Calculations on orthorhombic Al1 As3 Ga1 In2 Sb1 (space group Amm2, orthorhombic) (Amm2-type order, 100% pairs of dissimilar atoms) with DFT-PBEsol (remark: doubtful: the gap is so narrow that the bands may be crossed or inverted) yield a theoretical bandgap energy of 0.09 eV. With DFT (r2SCAN), we obtain for orthorhombic O2 Sn1 (space group C222<sub>1</sub>, orthorhombic) a theoretical bandgap energy of 2.81 eV. Experiment gives O2 Sn1 (P42/mnm) a band gap of 3.5 eV (n-type electrode). Calculations on tetragonal O4 Si1 Zr1 (space group P-4m2, tetragonal) (at 5 gigapascals) with PBE0@PBE yield a theoretical bandgap energy of 4.55 eV. In the lab, O4 Si1 Zr1 (phase not stated) at ambient pressure shows a band gap of 6.5 eV. Calculations on GaAlN2 (space group P3m1) (+3.6% biaxial strain in the (0001) plane, other dimensions held) with mBJ yield a theoretical bandgap energy of 3.04 eV.